Zn₃CdSb₂Te₃ (#17); MPB, on r2SCAN+rVV10 with the gap of HSE06; least pitch of two waveguides at 1550 nm 1177 nm
CuAsS₂ (#62); MPB, on r2SCAN+rVV10 with the gap of HSE06; least pitch of two waveguides at 1550 nm 959 nm
RuB₄ (#137); MPB, on r2SCAN with the gap of HSE06; least pitch of two waveguides at 1550 nm 938 nm
1T-PtS2 (P-3m1), gap: HSE06, wavelength: 1550, height: 310; MPB, on r2SCAN+rVV10 with the gap of HSE06; least pitch of two waveguides at 1550 nm 808 nm
W₆B₂Se₆S₉ (#157); MPB, on r2SCAN+rVV10 with the gap of HSE06; least pitch of two waveguides at 1550 nm 1014 nm
W₄B₄Se₁₁S (#164); MPB, on r2SCAN+rVV10 with the gap of HSE06; least pitch of two waveguides at 1550 nm 1033 nm
GaCuGeSiP₄ (#82); MPB, on r2SCAN with the gap of HSE06; least pitch of two waveguides at 1550 nm 1039 nm